First-principles data

DFT-r2SCAN predicts that Ca2Fr3H7 in I4/mmm, tetragonal has an average volume per atom of 22.5 Å3/atom.

DFT-r2SCAN gives BaIn5Pd3 in Cmcm, orthorhombic an absorption cross section per unit volume of a small sphere in water from 400 to 700 nm of 25 μm²/μm³ and an absorption cross section per unit volume of a small sphere in water from 700 to 1350 nm of 4.3 μm²/μm³.

DFT-r2SCAN predicts that BaCaAu5Si2 in P4/mmm has an intraband plasma frequency of 4.14 eV, a root-mean-square Fermi velocity of 7.66 ×10⁵ m/s, a ρλ of 23.7 ×10⁻¹⁶ Ω m², a lowest plasma frequency ωp of 3.40 eV, an ωp,max of 4.46 eV and a ρλ product along the best axis of 21.6 ×10⁻¹⁶ Ω m².

DFT-r2SCAN gives CoS3TiTl in P21/m, monoclinic a net magnetic moment μ of 0.00 μB/atom.